First-principles data

We ran HSE06 on the (11-20) surface plane of Sc₂CuGa₃ in P3m1 (4.2 Å thick film) and found that its work function is 4.17 eV.
We ran PET-OMAD-S (machine-learned potential) on Zr₂TiSe₆ in P-31m (remark: doubtful: it includes the strain energy of another functional's geometry) and found that its formation energy is -1.26 eV per atom.
We ran r2SCAN on the (100) surface of YTi2Rh2 in I4/mmm (4.2 Å film) and found that its work function is 3.85 eV.
When Si substituting for Sb (site 7 of 8) in In3AlSb4 in Cm (1 in 16) is calculated with HSE06 (remark: doubtful: the k-mesh, or the interpolation on it, may be too coarse), the theoretical widest gap near the Fermi level is 0.724 eV.
We ran r2SCAN+D3(BJ) on the Cd_In defect (site 2 of 3) in ordered In₀.₃₇₅Ga₀.₂₅Al₀.₃₇₅As in P222 (1 out of 6) (remark: doubtful) and found that its net spin moment of the cell is 0.269 μB and its largest spin moment on one atom is 0.036 μB.
We ran r2SCAN+rVV10 on the Fe_W defect (12-fold site) in β-W (1 out of 32) and found that its density of states within about 0.4 eV of the Fermi level is 0.403 states/eV per atom, its spin polarisation near the Fermi level is 6.47 %, its net spin moment of the cell is 2.14 μB and its largest spin moment on one atom is 2.487 μB.
We ran HSE12 on the (100) surface plane of ordered In₀.₆Al₀.₄P₀.₈As₀.₂ in Imm2 (8.1 Å thick film) and found that its theoretical band gap is 2.16 eV.
We ran r2SCAN on a neutral Mn vacancy in Mn3Sn2S2 in R-3m (28-atom cell, from the pure elements) (remark: doubtful: it includes the strain energy of another functional's geometry) and found that its formation energy is 0.55 eV.
We ran PBEsol on a (010) film of ScZrZn₃ (~13 Å thick, indexed on the ordered crystal's axes) and found that its density of states within about 0.2 eV of the Fermi level is 0.898 states/eV per atom.
When the (100) surface of TiCu4 in I4/m (5.8 Å film) is calculated with r2SCAN, the density of states within about 0.2 eV of the Fermi level is 0.814 states/eV per atom.
When the (010) surface plane of ordered In₀.₅Ga₀.₅P₀.₅As₀.₅ in Pmm2 (10.2 Å thick film) is calculated with HISS (remark: doubtful: it includes the strain energy of another functional's geometry), the surface energy is 0.73 J/m².
We ran PBEsol on Ti₄AgC₃ in P6₃/mmc and found that its density of states within about 0.4 eV of the Fermi level is 0.461 states/eV per atom.
We ran PET-MAD-S 1.6 (machine-learned potential) on the In_Ir defect in Cu3Au-type TiIr₃ (1 out of 24) and found that its substitution energy is 0.86 eV.
We ran r2SCAN+D3(BJ) on the V_As⁰ defect in CsZn₄P₂As in P4/mmm (32-atom cell, chemical potentials of the pure elements) (remark: doubtful) and found that its formation energy is 2.14 eV.
We ran PBEsol+DMFT on P substituting for Se (site 2 of 4) in FeSb2Se4 in P-1 (1 in 16) (remark: not the ground state) and found that its largest lasting moment of a d shell in the paramagnet is 2.587 μB and its largest instantaneous moment of a d shell is 2.796 μB.
When the (100) surface of MgLaNO in Pca21 (5.7 Å film) is calculated with r2SCAN, the electron affinity is 1.49 eV.
We ran HSE06 on the V_Ir⁰ defect (site 2 of 3) in Ti₆WIr₅ in Cmmm (36-atom cell, chemical potentials of the pure elements) (remark: doubtful: it includes the strain energy of another functional's geometry) and found that its formation energy is 2.41 eV.
We ran r2SCAN on the P_As⁰ defect (next to 2 Al and 2 In) in In₅AlP₄As₂ in Pm (24-atom cell, chemical potentials of the pure elements) and found that its formation energy is -0.03 eV.
We ran r2SCAN on the In_Hf defect in MgSc₂HfO₆ in R3 (1 out of 4) and found that its lattice constant a is 5.320 Å, its lattice constant c is 14.24 Å, its mean distance from the doped site to its 6 nearest neighbours is 2.178 Å and its change in volume per atom is 0.587 %.
When a neutral Ca-on-Sn antisite (5-fold site) in Ca2Pt4AuSn3 in P-4m2 (30-atom cell, from the pure elements) is calculated with PBEsol, the formation energy is 0.73 eV.
We ran PBEsol on the Zn_In defect in Sc₂InC in R-3m (1 out of 7) and found that its substitution energy is 0.79 eV.
We ran PBEsol on V₅Mo₄ in I4/mmm and found that its volume is 13.9 Å³ per atom.
When Tl substituting for In (next to 10 In and 2 Y) in YIn7 in Fm-3m (1 in 28) is calculated with HSE06, the density of states within about 0.4 eV of the Fermi level is 0.426 states/eV per atom.
When ordered Ga₀.₅Al₀.₅P₀.₇₅As₀.₂₅ in P3m1 is calculated with PET-OMAD-S (machine-learned potential), the volume is 20.9 Å³ per atom.
We ran r2SCAN+rVV10 on the Bi_Te defect (next to 3 Ca, 1 Pb and 2 Sr) in SrCa₂PbTe₄ in P2/m (1 out of 16) and found that its theoretical widest gap near the Fermi level is 1.491 eV and its theoretical gap between filled and empty levels is 0.104 eV.
When Sc₅Pt₄Ga in P4/mmm is calculated with PBEsol, the density of states within about 0.2 eV of the Fermi level is 0.630 states/eV per atom.
When Hf₅NiSb₃ in P6₃/mcm is calculated with PBEsol, the density of states within about 0.4 eV of the Fermi level is 0.622 states/eV per atom.
When the Sn_Mg defect in MgIn₈ in I4/mmm (1 out of 4) is calculated with PET-MAD-S 1.6 (machine-learned potential), the substitution energy is 0.48 eV.
We ran HSEsol on a (110) film of MgC2 (about 14 Å thick, with Ge for the outermost C) and found that its theoretical smallest direct gap is 2.816 eV.
When the (001) surface of TiPdP in Pnma (3.6 Å film) is calculated with PBEsol, the work function is 3.47 eV.
We ran r2SCAN+rVV10 on the (010) surface plane of VPd₅ in Cmmm (5.7 Å thick film) (remark: doubtful: it includes the strain energy of another functional's geometry) and found that its surface energy is 1.83 J/m².
We ran PBEsol on HgSb₂SeSCl₂ in Cm and found that its mean distance from Se to its 3 nearest neighbours is 2.729 Å and its mean distance from S to its 3 nearest neighbours is 2.609 Å.